Calculated properties

Calculations on LaAgGa₂Al₄ (P4/mmm) with r²SCAN yield a relative increase in electrical resistivity with temperature at 300 K of 0.36 % per K, an electrical resistivity at 77 K of 5.0 μΩ·cm, a 300 K resistivity of a 8 nm line along the most conductive of the three axes of 48 μΩ·cm, a 300 K current-weighted mean free path of conduction electrons of 9.5 nm, a Drude momentum relaxation time at 300 K of 12 fs and an electronic contribution to the thermal conductivity at 300 K (Wiedemann–Franz law) of 26 W/m·K.